{"formula": "m-zirconium dioxide", "case": "N_O, charge +2, spin 1/2, on the O site with 3 Zr at a mean 2.09 Å, about C1 symmetry, nucleus: Zr with 6 O at 2.06 to 2.27 Å and 1 N at 2.26 Å, 2.26 Å from the atom with the most spin", "xc": "r2SCAN on HSE06 geometries", "remark": "the isotropic part is numerically unsure by about 3 MHz; the isotropic part lacks core polarization; in a test radical the isotropic part was over 25% off the all-electron value", "isotropic ⁹¹Zr HFCC [MHz]": 9.97}